ScNiNO (Pmmm) by r2SCAN-L => magnetization M 0.0 μB/atom
ErOF (Cmme) by PBEsol+SOC => magnetization M 0.0 μB/atom
FePd$_2$PtNi$_4$ (Pmmm) by r2SCAN+rVV10 => magnetization M 0.9 μB/atom
Cr$_3$AgO$_8$ (C2/m) by PBEsol => magnetization M 0.2 μB/atom